First-principles data

compound, case, theory, remark, adsorbate-induced vacuum level shift relative to the adsorbate-free surface [eV]
amorphous SiO2 surface at a coverage of 4.1 OH per nm², "adsorbed product of the step O-H* + AlCl3 → O-AlCl2* + HCl, at a coverage of 0.69/nm²", r²SCAN on r²SCAN+rVV10 geometries, "one small patch, and a learned potential made the glass; the surface is metastable, as it has a lower form; the product may have lower forms", 0.53
bare MgO(100), "intact adsorbed EtOH, coverage 0.71 per nm²", r²SCAN on r²SCAN+rVV10 geometries, -, -0.11